Calculated properties

Calculations on the gas-phase addition Mo((CH3)3CN)2Cl2 + BH3 → MoH(BH2NC(CH3)3)((CH3)3CN)Cl2 with PBE0-D3(BJ)//ωB97X-D3(BJ) (remark: not checked against measurements; a species has a lower, rearranged form) yield a reaction enthalpy at 298 K of -99.9 kJ/mol.
With CCSD(T)//ωB97X-D3(BJ), we obtain for the gas-phase proton-transfer reaction Ga(C2H5)(CH3O)2 + CH3OH → Ga(CH3O)3 + C2H6 a reaction enthalpy at 298 K of -57.0 kJ/mol.
With ωB97M-V//ωB97X-D3(BJ), we obtain for the vapor-phase abstraction reaction of (ethylbenzene)(1,3-butadiene)ruthenium with F to Ru(cyclo[C(CHCH3)CHCHCHCHCH])(CH2CHCHCH2) + HF (PhEt: ethylbenzene) (remark: this method missed its lab check on transition metals' reaction enthalpies) a reaction enthalpy at 298 K of -183.1 kJ/mol, a Gibbs energy of reaction at 100 °C and 1 bar of -191.3 kJ/mol, a Gibbs energy of reaction at 200 °C and 1 bar of -193.9 kJ/mol, a Gibbs energy of reaction at 300 °C and 1 bar of -196.6 kJ/mol and a Gibbs energy of reaction at 400 °C and 1 bar of -199.3 kJ/mol.
Calculations on the gas-phase proton-transfer reaction ReCl5 + N2H4 → Re(NH2NH)Cl4 + HCl with PBE0-D3(BJ)//ωB97X-D3(BJ) (remark: the same calculation in ωB97M-V missed its lab check on transition metals' reaction enthalpies; strong spin-orbit coupling is left out) yield a reaction enthalpy at 298 K of -76.7 kJ/mol.
Calculations on the gas-phase protolysis Co(acac)2 + CH3CH(CH3)OH → Co(CH3CH(CH3)O)(acac) + Hacac (Hacac: acetylacetone (enol), acac: acetylacetonate) with r2SCAN-D4//ωB97X-D3(BJ) (remark: the same calculation in ωB97M-V missed its lab check on transition metals' reaction enthalpies) yield a reaction enthalpy at 298 K of 106.1 kJ/mol.
With PBE0-D3(BJ)//ωB97X-D3(BJ), we obtain for the gas-phase proton-transfer reaction Sc(CH3O)Cl2 + CH3OH → Sc(CH3O)2Cl + HCl (remark: the same calculation in ωB97M-V missed its lab check on transition metals' reaction enthalpies) a reaction enthalpy at 298 K of 31.7 kJ/mol.
Calculations on the gas-phase reaction of TaBr5 with CH3CH(CH3)OH to form Ta(CH3CH(CH3)O)Br4 by proton transfer and HBr elimination with PBE0-D3(BJ)//ωB97X-D3(BJ) (remark: the same calculation in ωB97M-V missed its lab check on transition metals' reaction enthalpies) yield a reaction enthalpy at 298 K of -42.0 kJ/mol.
With PBE0-D3(BJ)//ωB97X-D3(BJ), we obtain for the gas-phase protolysis Pt(CH3)(cod)Cl + HCl → Pt(cod)Cl2 + CH4 (cod: 1,5-cyclooctadiene) (remark: the same calculation in ωB97M-V missed its lab check on transition metals' reaction enthalpies) a reaction enthalpy at 298 K of -90.3 kJ/mol.
With PBE0-D3(BJ)//ωB97X-D3(BJ), we obtain for the gas-phase abstraction MoI4 + SiCl3 → MoI3 + SiCl3I (remark: the same calculation in ωB97M-V missed its lab check on transition metals' reaction enthalpies) a reaction enthalpy at 298 K of -73.1 kJ/mol.
With PBE0-D3(BJ)//ωB97X-D3(BJ), we obtain for the gas-phase ligand exchange TaH3Cp2 + AlCl3 → TaH3CpCl + AlCpCl2 (remark: not checked against measurements) a reaction enthalpy at 298 K of 115.7 kJ/mol.
With CCSD(T)//ωB97X-D3(BJ), we obtain for the gas-phase protolysis GeCl(OCH3)3 + CH3OH → Ge(OCH3)4 + HCl a reaction enthalpy at 298 K of 25.7 kJ/mol.
With CCSD(T)//ωB97X-D3(BJ), we obtain for TaF5 + BBr3 → TaBrF4 + BBr2F (gas-phase ligand exchange) (remark: not checked against measurements) a reaction enthalpy at 298 K of -31.8 kJ/mol.
Calculations on O + Ga(C2H5)3 → OH + Ga(CH3CH)(C2H5)2 (abstraction, gas phase) with ωB97M-V//ωB97X-D3(BJ) yield a reaction enthalpy at 298 K of -38.7 kJ/mol, a Gibbs energy of reaction at 100 °C and 1 bar of -51.2 kJ/mol, a Gibbs energy of reaction at 200 °C and 1 bar of -54.9 kJ/mol, a Gibbs energy of reaction at 300 °C and 1 bar of -58.6 kJ/mol and a Gibbs energy of reaction at 400 °C and 1 bar of -62.4 kJ/mol.
Calculations on the gas-phase proton-transfer reaction Ta(CH3O)3(OH)2 + H2O → Ta(CH3O)2(OH)3 + CH3OH with PW6B95-D3(BJ)//ωB97X-D3(BJ) (remark: the same calculation in ωB97M-V missed its lab check on transition metals' reaction enthalpies) yield a reaction enthalpy at 298 K of 9.0 kJ/mol.
With PW6B95-D3(BJ)//ωB97X-D3(BJ), we obtain for the homogeneous gas reaction ReCl5 + SiCl2 → Re(SiCl3)Cl4 (bond insertion) (remark: the same calculation in ωB97M-V missed its lab check on transition metals' reaction enthalpies; strong spin-orbit coupling is left out; an atom bridges the metal and another atom in the product) a reaction enthalpy at 298 K of -187.4 kJ/mol.
Calculations on the gas-phase abstraction Cu(Me-amd) + CH3 → Cu(CH3NC(CH2)NCH3) + CH4 (Me-amd: N,N'-dimethylacetamidinate) with PBE0-D3(BJ)//ωB97X-D3(BJ) (remark: the same calculation in ωB97M-V missed its lab check on transition metals' reaction enthalpies) yield a reaction enthalpy at 298 K of -37.6 kJ/mol.
Calculations on the homogeneous gas-phase abstraction Rh(η5-C5H4Et)(CO)2 + OH → Rh(cyclo[C(CH2CH2)CHCHCHCH])(CO)2 + H2O with ωB97M-V//ωB97X-D3(BJ) (remark: this method missed its lab check on transition metals' reaction enthalpies) yield a reaction enthalpy at 298 K of -66.5 kJ/mol, a Gibbs energy of reaction at 100 °C and 1 bar of -72.1 kJ/mol, a Gibbs energy of reaction at 200 °C and 1 bar of -74.0 kJ/mol, a Gibbs energy of reaction at 300 °C and 1 bar of -75.9 kJ/mol and a Gibbs energy of reaction at 400 °C and 1 bar of -77.9 kJ/mol.
Calculations on the homogeneous gas reaction MoOCl3 + N2H4 → Mo(NH2NH)(OH)Cl3 (addition route) with CCSD(T)//ωB97X-D3(BJ) (remark: not checked against measurements) yield a reaction enthalpy at 298 K of -41.6 kJ/mol.
With r2SCAN-D4//ωB97X-D3(BJ), we obtain for the gas-phase proton-transfer reaction Sc(NH2)Cl2 + NH3 → Sc(NH2)2Cl + HCl (remark: the same calculation in ωB97M-V missed its lab check on transition metals' reaction enthalpies) a reaction enthalpy at 298 K of 110.3 kJ/mol.
Calculations on the gas-phase reaction CpIn + CH3SH → In(CH3S) + C5H6 with CCSD(T)//ωB97X-D3(BJ) yield a reaction enthalpy at 298 K of 55.6 kJ/mol.
With r2SCAN-D4//ωB97X-D3(BJ), we obtain for the gas-phase proton-transfer reaction MoH3Cl2 + H2 → MoH4Cl + HCl (remark: the same calculation in ωB97M-V missed its lab check on transition metals' reaction enthalpies) a reaction enthalpy at 298 K of 151.1 kJ/mol.
Calculations on the gas-phase protolysis SnCl4 + HBr → SnBrCl3 + HCl with r2SCAN-D4//ωB97X-D3(BJ) yield a reaction enthalpy at 298 K of -13.5 kJ/mol.
With PBE0-D3(BJ)//ωB97X-D3(BJ), we obtain for the gas-phase proton-transfer reaction Hf(OH)F3 + H2O → Hf(OH)2F2 + HF (remark: the same calculation in ωB97M-V missed its lab check on transition metals' reaction enthalpies) a reaction enthalpy at 298 K of 45.6 kJ/mol.
Calculations on the gas-phase protolysis of Si(CH3)3(N(CH3)2) with HBr to SiBr(CH3)2(N(CH3)2) + CH4 with CCSD(T)//ωB97X-D3(BJ) yield a reaction enthalpy at 298 K of -120.1 kJ/mol.
Calculations on BBr3 + SiH(CH3)3 → BHBr2 + SiBr(CH3)3 (gas-phase ligand exchange) with PBE0-D3(BJ)//ωB97X-D3(BJ) (remark: not checked against measurements) yield a reaction enthalpy at 298 K of -47.6 kJ/mol.
Calculations on Ir(EtCp)(CO)2 + NH2 → Ir(cyclo[C(CHCH3)CHCHCHCH])(CO)2 + NH3 in the gas phase with PW6B95-D3(BJ)//ωB97X-D3(BJ) (remark: the same calculation in ωB97M-V missed its lab check on transition metals' reaction enthalpies) yield a reaction enthalpy at 298 K of -84.3 kJ/mol.
Calculations on the gas-phase proton-transfer reaction MoF6 + HBr → MoBrF5 + HF with r2SCAN-D4//ωB97X-D3(BJ) (remark: the same calculation in ωB97M-V missed its lab check on transition metals' reaction enthalpies) yield a reaction enthalpy at 298 K of 30.8 kJ/mol.
Calculations on WOF4 + Al(CH3)2Cl → WOClF3 + Al(CH3)2F (gas-phase ligand exchange) with PBE0-D3(BJ)//ωB97X-D3(BJ) (remark: not checked against measurements) yield a reaction enthalpy at 298 K of 2.3 kJ/mol.
With CCSD(T)//ωB97X-D3(BJ), we obtain for the gas-phase ligand exchange TiF4 + TiCl4 → TiClF3 + TiCl3F (remark: not checked against measurements) a reaction enthalpy at 298 K of 7.9 kJ/mol.
With PW6B95-D3(BJ)//ωB97X-D3(BJ), we obtain for the gas-phase protolysis SiH(N(CH3)2)3 + HI → SiHI(N(CH3)2)2 + HN(CH3)2 a reaction enthalpy at 298 K of -28.3 kJ/mol.
With ωB97M-V//ωB97X-D3(BJ), we obtain for the gas-phase reaction CoCp2 + Si(OH)3(Si(OH)3) → Co(Si(OH)3)Cp + Si(OH)3(cyclo[CHCHCHCHCH]) (second reactant: a molecular model of an oxygen vacancy, which is an Si-Si bond; surface modeled: silica) (remark: not checked against measurements; a ground state's spin is unsure) a reaction enthalpy at 298 K of 102.0 kJ/mol, a Gibbs energy of reaction at 100 °C and 1 bar of 84.2 kJ/mol, a Gibbs energy of reaction at 200 °C and 1 bar of 79.7 kJ/mol, a Gibbs energy of reaction at 300 °C and 1 bar of 75.2 kJ/mol and a Gibbs energy of reaction at 400 °C and 1 bar of 70.8 kJ/mol.
Calculations on the gas-phase silylation PtCl2(CO)2 + Si2Cl6 → Pt(SiCl3)Cl(CO)2 + SiCl4 with PBE0-D3(BJ)//ωB97X-D3(BJ) (remark: not checked against measurements) yield a reaction enthalpy at 298 K of -113.1 kJ/mol.